Computed values

formula  case  functional  remark  result
Si(100)-(2×1):H with one H on each dimer atom  etch step H2O2(g) → H2O (near the surface, with no covalent bond to it) + O (on its neighbour Si and the site's own Si), with the surface's Si-Si (the named bond) parted (the first reaction of H2O2 near the Si-Si back bond of (*Si)2SiF2; once the site has reacted with 1 HF), simulation cell with a 1.18 nm² cross-section parallel to the surface  HSE06-D3(BJ)//r2SCAN+rVV10 with a ωB97M-V cluster correction  r2SCAN+rVV10 missed its lab check on barriers; another bond may react more easily  E(TS) − E(adsorbed state) 1.08 eV; transition-state energy vs. reactants at infinite separation 0.78 eV; reverse barrier 6.51 eV; overall barrier (largest rise from any state to a later one) 1.08 eV
α-cristobalite SiO2(101) with 4.9 single silanols per nm²  etch step (*O)3Si(CF3) + HF(g) + H2O(g) → (*O)2SiF(CF3) + *OH + H2O(g) (HF breaking the Si-O back bond, with H2O as the proton's relay), 1.63 nm² cell  HSE06-D3(BJ)//r2SCAN+rVV10  r2SCAN+rVV10 missed its lab check on barriers; a lower path may exist; the saddle may be that of another motion  E_act (adsorbed reactants → TS) 1.68 eV; relative TS energy (separated reactants = 0) 0.36 eV
H/Si0.5Ge0.5(100)-(2×1) (two H per dimer, one on each atom)  reaction Ge-H* + SiH3Me → Ge-SiH2Me* + H2 (SiH3Me = methylsilane), cell footprint 1.22 nm²  ωB97M-V//r2SCAN+rVV10  r2SCAN+rVV10 missed its lab check on barriers; one random arrangement of the alloy  surface reaction barrier starting from the adsorbed state 2.29 eV; E_TS − E(separated reactants) 1.95 eV